DFT results

According to r²SCAN, CeGdCu2O2Te2 [P4mm, #99] has an electron DOS mass mde of 2.6 m_0, an effective density of states in the conduction band at 300 K of 1e+20 cm^-3, a CB1–CB2 separation within the CBM spin channel of 0.23 eV, a valence band DOS mass of 27 m_0, a VB effective density of states at 300 K of 3.5e+21 cm^-3 and a splitting between the top valence band and the next same-spin band of 0.44 eV.